{"compound": "the gas-phase dissociative ionization e⁻ + MnH(CO)2 → Mn(CO)2 + H⁺ + 2 e⁻", "method": "CCSD(T)//ωB97X-D3(BJ)", "remark": "not checked against measurements; a ground state's spin is unsure; spin-contaminated", "thermochemical onset at 0 K [eV]": 16.10}
{"compound": "Pca2_1 Hf0.5Zr0.5O2 (010) slab in vacuum (6 cation layers)", "system": "P ∥ c, alternating Hf/Zr planes, ε_biaxial = +3%, clean", "method": "HSE06 on r²SCAN+rVV10 geometries", "remark": "not checked against measurements", "γ_surf (mean of both faces, relative to the equally strained crystal) [J/m2]": 1.69, "ΔE vs. unstrained bulk m-phase (P21/c) [meV per cation]": 628.5, "E_rel of the parent bulk at equal strain (ref. unstrained bulk m-phase, P21/c) [meV per cation]": 132.9, "absolute vacuum-level difference between the two surfaces [eV]": 0.00}
{"compound": "m-hafnium oxide", "system": "Au(Hf) center, total magnetization (μB): 1 for q = 0, 0 for q = -1", "method": "r2SCAN", "remark": "one charge is never the lowest (negative U); such barriers missed their lab check, and real ones can be far lower", "classical electron capture barrier at charge 0 from the configuration coordinate diagram [eV]": 1.51}
{"compound": "diamond cubic Si", "space_group": "Fd-3m", "system": "Sb on Si's site next to a vacancy of Si, charge -2, spin 1/2, about D3d symmetry, nucleus: Sb with 6 Si at 2.82 to 2.83 Å, part of the defect, 2.82 Å from the atom with the most spin", "method": "PBEsol on HSE06 geometries", "remark": "probably depends on the cell's size; sensitive to the k-mesh; the isotropic part lacks core polarization; in a test radical the isotropic part was over 25% off the all-electron value", "A_iso(¹²¹Sb) [MHz]": 3492, "anisotropic ¹²¹Sb hyperfine constant b (A∥ = a + 2b) [MHz]": -1.68}
{"compound": "InGaZnO4 (IGZO)", "space_group": "P2/m, No. 10", "system": "(Zn(Ga)–N(O)) defect complex, Ga and Zn ordered in rows, charge +1, spin 1/2, on the O site with 2 Ga and 2 Zn at a mean 1.99 Å, about Cs symmetry, nucleus: In with 5 O at 2.10 to 2.17 Å, 4.1 Å from the atom with the most spin, mean of 2 alike", "method": "PBEsol on HSE06 geometries", "remark": "this charge is never the stable one; the isotropic part lacks core polarization", "Fermi contact hyperfine parameter a of ¹¹⁵In [MHz]": -4.48, "b(¹¹⁵In) (A∥ = a + 2b) [MHz]": 0.85}
{"compound": "amorphous In-Ga-Zn oxide (In:Ga:Zn = 2:2:1)", "system": "O atom (bonded to 2 In and 2 Ga at 1.86 to 2.23 Å), defect-free, quenched sample 7", "method": "r2SCAN", "remark": "such values missed their lab check; a learned potential made the glass", "electric quadrupole coupling constant C_Q of the O-17 nucleus [MHz]": -2.37, "electric field gradient asymmetry parameter": 0.63}
{"compound": "Si(GeH3)2(OH)-GeH3 + HO2⁻ reaction in aqueous solution (Si–Ge bond oxidation, SiGe cluster model)", "system": "1 M etchant, +3 explicit H2O, multi-step oxidation", "method": "ωB97M-V/C-PCM//B3LYP-D4", "remark": "this method missed its lab check; the change with temperature is unreliable; ωB97M-V's barriers for Ge and SiGe are far above those from measured etch rates", "log₁₀(k_TST/s⁻¹) per bond (80 °C, [etchant] = 1 M)": 7.7}
{"compound": "Nb4CoP (niobium cobalt phosphide)", "space_group": "P4/mcc, No. 124", "system": "r²SCAN geometry", "method": "LAK", "(ρ₀λ)_a, constant mean free path [×10⁻¹⁶ Ω m²]": 25.3, "ρ₀λ product along c (constant mean free path approximation) [×10⁻¹⁶ Ω m²]": 22.0, "ρ×λ figure of merit (constant mean free path, from the isotropic average of the conductivity tensor) [×10⁻¹⁶ Ω m²]": 24.1}
{"compound": "Al/Ni-terminated NiAl(110) with an adlayer of F atoms", "system": "in-plane cell area 0.94 nm²", "method": "rev-vdW-DF2", "remark": "lies above a mixture of thinner and denser layers in rev-vdW-DF2", "electron work function at a surface coverage of 10.7 nm⁻² [eV]": 5.72, "mean atoms-in-molecules (Bader) net charge per adsorbate at 10.7 per square nanometre [e]": -0.88}
{"compound": "layered hexagonal AlN alloyed with Ca and Si (8.33% and 8.33% of the cation sublattice, respectively), flat layers imposed", "system": "lattice-matched in plane to wurtzite (0001), biaxially strained by -3%, one SQS supercell (Al40Ca4Si4N48)", "method": "r²SCAN+rVV10", "cell volume per cation [Å3]": 22.05, "axial ratio c/a": 1.801, "σ∥ (mean in-plane stress, tensile positive) [GPa]": -14.3}
{"compound": "*CH2NH2 → *CH2NH + *H on NbSi2(10-12) (Si-terminated)", "method": "RPBE//rev-vdW-DF2", "forward barrier Ea,fwd, referenced to the adsorbed reactant [eV]": 1.35}
{"compound": "amorphous oxide with a metal composition of In:Ga:Zn = 1:1:2", "system": "O atom (bonded to 1 Ga and 3 Zn; 3.39 Å from the defect) at an O vacancy holding one H (charge -1; as H on metal; the missing O was bonded to 1 In and 2 Zn; nearest metals Zn at 1.9 Å, Zn at 2.3 Å, Zn at 2.9 Å, In at 2.9 Å and Zn at 3.3 Å)", "method": "LAK on r²SCAN geometries", "remark": "such values missed their lab check; a learned potential made the glass; it may ionize in a larger cell; metals trap two of the electrons, and in HSE06 such forms are almost never as stable as charge +1; includes a lasting rearrangement of the glass", "electric quadrupole coupling constant C_Q of the O-17 nucleus [MHz]": 3.18}
{"compound": "diamond (carbon)", "system": "diffusion of interstitial Be, path: the lowest for long-range travel, charge +2", "method": "HSE06", "remark": "the same calculation in r2SCAN missed its lab check", "pressure derivative of the migration barrier, dE_m/dP [Å3]": 1.3, "∂Em/∂ε_biax in the (001) plane, tensile strain positive [meV/%]": -65, "min. dE_m/dε over orientations (uniaxial stress ∥ [110], tensile ε > 0) [meV/%]": -73, "max. dE_m/dε over orientations (uniaxial stress ∥ [110], tensile ε > 0) [meV/%]": 9}
{"compound": "amorphous SiO2 with 4.1 OH per nm², carrying the product of O-H* + Mo(PhEt)2 → O-Mo(PhEt)(PhEt·H)*", "system": "reaction Mo(PhEt)(PhEt·H)* + H2 → Mo(PhEt·H)(H2)* + PhEt (with the co-reactant's H-H bond parted), A = 1.45 nm² per cell", "method": "optB88-vdW//r²SCAN+rVV10", "remark": "not checked against measurements; a lower path may exist; one patch of a glass that a learned potential made; the precursor's own reaction is doubtful; the slab has a lower form", "barrier height measured from the adsorbed state [eV]": 1.06, "apparent activation energy relative to the separated reactants [eV]": 0.96}
{"compound": "reaction Ti(N(CH3)2)2Cl2* → Ti(CH3NCH2)(N(CH3)2)Cl2* + H* on Al-terminated Al3Ti(110)", "method": "harmonic transition-state theory on optB88-vdW//rev-vdW-DF2", "remark": "the same calculation in rev-vdW-DF2 missed its lab check on barriers", "log10 of the forward rate constant in s⁻¹ at 200 °C": -2.8, "log10 of the forward rate constant in s⁻¹ at 300 °C": 0.0, "log10 of the forward rate constant in s⁻¹ at 400 °C": 2.0, "log10 of the reverse rate coefficient in s⁻¹ per surface site at 300 °C, for unit coverages of the reacting species": 3.2, "log10 of the reactive sticking coefficient at 300 °C": -2.8}
{"compound": "gas-phase dissociative electron attachment e⁻ + SiF3(NHMe) → SiF2(NHMe)⁻ + F", "method": "ωB97M-V//ωB97X-D3(BJ)", "remark": "not checked against measurements", "thermochemical onset at 0 K [eV]": 5.20}